Simulation summary

| Formula | Symmetry | Case | Theory | Remark | Result |
|---|---|---|---|---|---|
| HfZrO4 | Pc | vacancy of O next to a vacancy of Zr, polar orthorhombic phase, Hf and Zr in alternate (001) planes, charge -2, on the O site with 2 Zr at 2.04 to 2.16 Å and 1 Hf at 2.13 Å | r2SCAN | such values missed their lab check | initial-state O 1s core-level shift ΔEB with respect to the perfect crystal for the atom at 3.8 Å from the defect centre -0.19 eV |
| cyclo[C(CHCH2)CCCHCH](ads) + O(ads) → cyclo[C(CHCH)CCCHCH](ads) + OH(ads) on Ru(10-15) | - | - | r2SCAN+rVV10//rev-vdW-DF2 | the same calculation in rev-vdW-DF2 missed its lab check | ETS − EIS, with the reactants adsorbed separately as the initial state 1.38 eV |
| cubic zinc selenide | - | Sb_Se defect | r2SCAN | this charge state isn't settled | nearest-neighbour distance dNN of Sb (neighbour: Zn), charge +1 2.58 angstrom; off-center displacement of Sb (charge state +1) 0.03 angstrom |
| IGZO | No. 10 | V_O-V_Ga complex, cation-ordered model, O sublattice site surrounded by 2 Ga + 2 Zn at 1.99 Å on average, spin moment 1 μB at charge +2 and 2 μB at charge +1, higher-energy local minimum at charge +2 | DD-r2SCAN | may be a broken-symmetry spin state; one charge is never the lowest (negative U); such values missed their lab check | Eem^vert (e⁻ capture, initial q = +2) 1.90 eV; Franck-Condon photoionization energy for hole release from charge +2 2.19 eV |
| reaction SiCl2SiCl3* → SiCl3* + SiCl2* on Si-terminated C54-TiSi2(111) precovered with 8.8 Si per nm² | - | slab area 1.36 × 10⁻¹⁴ cm² per cell | RPBE//rev-vdW-DF2 | the barrier may be too high, as the path starts above the reactants' lowest state | transition-state energy relative to the adsorbed reactant 1.27 eV; reverse Ea relative to isolated adsorbed products 1.41 eV; TS energy shift, covered minus clean surface, gas-referenced 0.60 eV |
| β-silicon nitride | - | O_i defect, isotropic average, with 1e20 neutral defects per cm³ | r2SCAN + T-matrix and Boltzmann transport | this method missed its lab check; this method makes the pure crystal's conductivity far too high | LTC at 300 K with the defect modelled as massless and altering only the interatomic force constants 161 W/m-K |
| amorphous Al2O3 film surface with an areal OH density of 7.2/nm² | - | reaction C2H5O* + H* → EtOH at a full inhibitor layer of ethanol (bound by EtOH + OH* → C2H5O* + H2O; 5.4 per nm²), 1.11 nm² of surface per supercell | transition-state theory on rev-vdW-DF2//r2SCAN+rVV10 | r2SCAN+rVV10 missed its lab check on layers' densities and losses; one patch of a glass that a learned potential made; the loss may only thin the layer; the slab has a lower form | lg(r_net / s⁻¹) per site, competing pathways excluded, T = 150 °C 9.2; lg(r_net / s⁻¹) per site, competing pathways excluded, T = 250 °C 10.6; lg(r_net / s⁻¹) per site, competing pathways excluded, T = 350 °C 11.3; lg(r_net / s⁻¹) per site, competing pathways excluded, T = 450 °C 11.6 |
| antipolar o-ZrO2 (Pbca) containing 12.5% La and 6.25% Ce on a cation basis plus compensating V_O on 3.12% of the O sublattice | - | relaxed lattice parameters and positions (zero stress), one Zr26La4Ce2O62 SQS, no configurational averaging | HSE06 on r2SCAN+rVV10 geometries | not checked against measurements; the polar phase is strongly distorted; the antipolar phase is strongly distorted | total energy relative to the ferroelectric orthorhombic phase (Pca21) 9.1 meV per formula unit |
| SiHI2 adsorbed on Si-terminated CoSi2(111) precovered with 4.0 (Cp) per nm² | - | slab area 1.49 × 10⁻¹⁴ cm² per cell | RPBE//rev-vdW-DF2 | the same calculation in rev-vdW-DF2 missed its lab check on clean surfaces; the layer rearranges into a higher form than its reference, and a lower one may exist; an adsorbed state may be short-lived; the clean surface's cell may differ in width | ΔE_ads relative to the clean surface (positive = weaker adsorption) 2.47 eV |
| polar orthorhombic (Pca21) Hf0.5Zr0.5O2 with Al on 6.25% of the cation sites, Sc on 6.25% of the cation sites and compensating vacancies on 3.12% of the O sites | - | stress-free, one quasi-random Hf14Zr14Al2Sc2O62 cell, uniform polarization reversal with oxygen crossing the cation planes, through Pbcm | LDA | not checked against measurements; a more distorted form of the stress-free polar phase is lower | energy barrier to polarisation reversal, ΔEb 127.0 meV per formula unit; total energy change on polarization reversal with the dopant configuration frozen 11.0 meV per formula unit; half of the polarisation reversal 2P_s along the c-axis 73.8 μC/cm² |
| gaseous SiCl3CH2CHCH2 | - | 10 Pa in 100 Pa of N2 | unimolecular rate theory on PBE0-D3(BJ) | the same calculation in ωB97M-V missed its lab check on main-group rates; faster routes may be missing | common logarithm of the upper bound to the total one-step unimolecular thermal decomposition rate in s⁻¹ at 100 °C -23.7; common logarithm of the upper bound to the total one-step unimolecular thermal decomposition rate in s⁻¹ at 200 °C -14.7; common logarithm of the upper bound to the total one-step unimolecular thermal decomposition rate in s⁻¹ at 300 °C -8.8; common logarithm of the upper bound to the total one-step unimolecular thermal decomposition rate in s⁻¹ at 400 °C -4.7; conservative (lower-bound) decomposition temperature, total one-step unimolecular rate of 0.01 s⁻¹ 485 °C |
| the 180° domain wall on (10-10) in wurtzite AgI | - | the zigzag inversion boundary IDB*, at -3% biaxial strain across the polar axis | r2SCAN | not checked against measurements | ΔP between the adjacent domains 48.8 μC/cm² |
| aqueous cleavage of the Si-O bond of Si(OH)3-OH by two HF | - | 3 additional explicit water molecules, 1 M preassociated etchant, alternative associative pathway, not the lowest path found | ωB97M-V/C-PCM//B3LYP-D4 | this method missed its lab check | ΔG‡ at 25 °C (maximum rise in G from the reactants or any prior minimum) 63.0 kJ mol⁻¹ |
| HfO2/N-incorporated SiO2 on (001) silicon | - | model's 11 O atoms bonded to four Hf in the amorphous HfO2 in a stack | PBEsol on HSE06 geometries | atoms' shifts narrowly missed their lab check; one small model of the interface; includes this model's interface dipole | mean initial-state O 1s chemical shift referenced to the average binding energy in the interior of the amorphous SiO2 on the upper channel surface 0.18 eV; minimum O 1s core-level binding-energy shift (initial-state approximation, referenced to the mean inside the amorphous SiO2 layer on the upper face of the channel) -0.14 eV; maximum initial-state (IS) O 1s core-level binding-energy shift, with zero at the mean line inside the a-SiO2 film on the top surface of the channel 0.52 eV |
| gas-phase reaction AlEt2Cl → AlHEtCl + C2H4 | - | - | ωB97M-V//PBE0-D3(BJ) | this method missed its lab check | single-step barrier height in enthalpy at 298 K 139.6 kJ mol⁻¹; GTS − G_reactants at 298 K and 1 bar, single step 144 kJ mol⁻¹; GTS − G_reactants at 500 K and 1 bar, single step 145 kJ mol⁻¹; GTS − G_reactants at 700 K and 1 bar, single step 146 kJ mol⁻¹ |
| bilayer of a-HfO2 on top of a-In2O3 | - | O atom (bonded to 3 Hf at 2.06 to 2.21 Å; 1.4 Å into the amorphous HfO2 from the interface) in a stack | HSE06 | one small model of the interface | ground-state O partial charge from intrinsic atomic orbitals -0.78 e |
| HfSiO4 | I41/amd | vacancy of O next to interstitial H, charge 0, spin 1/2, about Cs symmetry, nucleus: Hf with 7 O at 2.12 to 2.25 Å, with the most spin | PBEsol on HSE06 geometries | this charge is never the stable one | site spin magnetisation (Voronoi-cell integration) 0.280 electrons |
| am-SiO2 with a surface OH concentration of 4.1 per nm² | - | F atom (in CF2; bonded to C; one of 2 alike) of reacted CF2 (inserted into a surface Si-O bond), adsorbed at an areal density of 0.69/nm² | r2SCAN on r2SCAN+rVV10 geometries | one small patch, and a learned potential made the glass; the surface is metastable, as it has a lower form; other products may be lower | Bader atomic charge q(F) in the electronic ground state -0.66 e; Bader atomic charge q(F) in the core-hole final state, hole charge counted 0.06 e; increase in the adsorbate's Bader electron population with the core hole (an overestimate of the charge transfer) 0.26; initial-state F 1s CLS range over like atoms (max − min) 0.08 eV |
| substrate-free ZrO2 film 5 cation layers thick, cut parallel to the (101) plane of the tetragonal P42/nmc crystal | - | indices w.r.t. 3.6×3.6×5.2 Å cell, 1×2 in-plane repeat, clean | one-shot HSE06 on r2SCAN+rVV10 orbitals and geometries | not checked against measurements | γ_surf (mean of both faces) 1.1 J/m²; total energy relative to the bulk m-phase (P21/c) 415.7 meV per cation; polymorph energy of the bulk from which the slab was cut, measured from the monoclinic (P21/c) bulk 96.6 meV per cation |
| β-Ga2O3 | C2/m | vacancy on O's site, fourfold O site, neutral, 1e20 defects/cm³, averaged over directions | HSE06 (partly with r2SCAN force constants) + T-matrix and Boltzmann transport | the same calculation in r2SCAN missed its lab check; a lower structure may have been missed; this charge state may not be the stable one | phonon heat conductivity at a temperature of 200 K 20.9 W/m-K; phonon heat conductivity at a temperature of 400 K 10.3 W/m-K; phonon heat conductivity at a temperature of 600 K 6.94 W/m-K |
| Rh(CH2CHCH2)(CO)* fragmentation step giving Rh(CO)* + CH2CHCH2* on a RhAl(110) slab with an Al/Rh mixed termination | - | - | optB88-vdW//rev-vdW-DF2 | the same calculation in rev-vdW-DF2 missed its lab check; close to its periodic image, so may depend on the cell's size | transition-state energy relative to the adsorbed reactant 1.06 eV |
| the reaction NH2* → NH* + H* on Si-terminated hexagonal MoSi2(10-11) | - | - | rev-vdW-DF2 | not checked against measurements | reaction energy with each species adsorbed separately 0.14 eV |
| gas-phase reaction e + FeCl(CO) → Fe(CO) + Cl⁺ + 2e | - | - | ωB97M-V//ωB97X-D3(BJ) | not checked against measurements; a ground state's spin is unsure | 0 K thermochemical threshold energy 17.97 eV |
| Cu(110) slab, initially bare, with O surface coverage of 16.7 atoms per square nanometre | - | periodic surface cell, 0.72 nm² in area | RPBE//r2SCAN+rVV10 | a rebuilt layer, which a real surface needn't reach; r2SCAN+rVV10 missed its lab check on level shifts; r2SCAN+rVV10's magnetism here may be an artefact | work function 4.93 eV; work function change upon surface modification 0.64 eV |
| an antiparallel bilayer of CdI2-type PbCl2 on InSe in AbbA BaC stacking | - | sites lettered from the bottom, anions in capitals, strained to a common lattice | HSE06-D3(BJ) on r2SCAN+rVV10 geometries | not checked against measurements | electrostatic potential of the top vacuum region relative to the bottom one 43.3 mV |
| amorphous HfO2 with 6.7 OH per nm² | - | reaction Hf(NMe2)4 → Hf(NMe2)3* + NMe2* (Hf(NMe2)4 = tetrakis(dimethylamido)hafnium), 1.19 nm² cell | r2SCAN+rVV10 | not checked against measurements; one patch of a glass that a learned potential made | E(adsorbed products) − E(separated reactants) -1.32 eV |
| decomposition of surface-bound Mo(PF3)2 to surface-bound Mo(PF3) and PF3 on silicon-terminated Mo3Si(110) | - | - | harmonic transition-state theory on RPBE//rev-vdW-DF2 | - | log10 k_fwd (s⁻¹) at 200 °C 2.6; log10 k_fwd (s⁻¹) at 300 °C 4.6; log10 k_fwd (s⁻¹) at 400 °C 6.0; common logarithm of the rate constant of the back reaction in s⁻¹ per site, at 300 °C and unit coverages 3.9 |
| the gas-phase dissociative ionization e⁻ + SnH3Et → SnH2Et⁺ + H + 2 e⁻ | - | - | CCSD(T)//ωB97X-D3(BJ) | not checked against measurements | 0 K thermochemical threshold energy 10.25 eV |
| Ta3Ga2 | P4/mbm | r2SCAN structure | r2SCAN + spin-orbit coupling | - | vF (Fermi-surface average) 5.46 ×10⁵ m/s |
| molybdenum (110) surface with an ordered (2×1) oxygen adlayer in three-fold hollows at half-monolayer coverage | - | reaction aniline → C6H6N* + H* (by C-H scission, on the surface's metal atoms), 1.12 nm² slab cell, gas phase at 10 Pa | transition-state theory on rev-vdW-DF2//r2SCAN+rVV10 | this method missed its lab check on sticking probabilities; with estimated vibrations | log10 of the rate constant from the adsorbed state in s⁻¹ at 250 °C 2.7 |
| Ca/Si co-substituted wurtzite Al0.67Sc0.33N with cation-site fractions of 2.08% Ca and 2.08% Si | - | relaxed lattice parameters and positions (zero stress), one Al30Sc16SiCaN48 SQS, no configurational averaging | HSE06 | - | static relative permittivity εr normal to c at constant strain 9.35; static relative permittivity εr along c at constant strain 12.85 |
| CH3NH(ads) on IrAl(110) with Al/Ir termination | - | - | rev-vdW-DF2 | this method missed its lab check | formation energy referenced to gas-phase CH4, NH3 and H2 0.38 eV |